DFT results

r2SCAN+rVV10 run on Sn(SCN)F (Pnma) finished: effective mass of electrons = 0.87 m0
r2SCAN+rVV10 run on Cu(AsF6)2 (P-1) finished: elastic tensor component C45 = -2.3 GPa, elastic tensor component C46 = 1.3 GPa, elastic tensor component C56 = -2.9 GPa
r²SCAN run on TiIr3Al2 (P4/mmm) finished: σ_abs/V for a small spherical nanoparticle in water at λ = 400–700 nm = 12 μm²/μm³, σ_abs/V for a small spherical nanoparticle in water at λ = 700–1350 nm = 6.7 μm²/μm³
r²SCAN run on Ba-Ag-Au compound Ba4AgAu2 (Pnma) finished: NN Ba–Au separation = 3.27 Å, NN Ba–Ag separation = 3.51 Å
r2SCAN+rVV10 run on cerium mercury iodide (CeHg2I8) (C2/m) finished: V/N = 42 Å³/atom
r2SCAN+rVV10 run on yttrium zirconium antimonide (Y2ZrSb3) (I4/mmm) finished: V/N = 28 Å³/atom
r²SCAN run on In-Ga-Sn compound InGaSn3 (P2_1/m) finished: imaginary part of the interband dielectric function at 3 eV = 10, imaginary part of the interband dielectric function at 5 eV = 2.6
r²SCAN run on lithium calcium yttrium sulfide (LiCaYS3) (C2/m) finished: average Bader volume per Li atom = 3.7 Å3, average Bader volume per Ca atom = 13.9 Å3, average Bader volume per Y atom = 14.1 Å3, average Bader volume per S atom = 31.9 Å3
r²SCAN run on Ca-Rh compound Ca5Rh (C2/m) finished: Vzz(Rh) = 4.33 ×10²¹ V/m², asymmetry parameter η of the Rh EFG tensor = 0.56
r²SCAN run on yttrium iron boride (YFe2B2) (I4/mmm) finished: V/N = 12 Å³/atom
r2SCAN+rVV10 run on magnesium tin telluride (MgSnTe2) (R-3m) finished: λ_dip (reflectance) = 490 nm, reflectance R(λ_dip) = 44 %
r²SCAN run on La5Sn3S (P63/mcm) finished: average Bader volume per La atom = 25.5 Å3, average Bader volume per Sn atom = 43.6 Å3, average Bader volume per S atom = 25.7 Å3